r2SCAN predicts that Mg2YIn3 (#12) has a lattice constant a of 4.553 Å, a lattice constant b of 13.87 Å and a lattice constant c of 4.479 Å.
PBEsol gives TiVS4 (#109) an energy of formation of -1.04 eV per atom.
r2SCAN gives Y3LuAs2SbBi (#6) a mean distance from Lu to its 6 nearest neighbours of 2.984 Å and a mean distance from Y to its 6 nearest neighbours of 3.015 Å.
HSE06 gives AgCu2 (0001) (#151) (13.0 Å slab) a density of states within about 0.2 eV of the Fermi level of 0.258 states/eV per atom.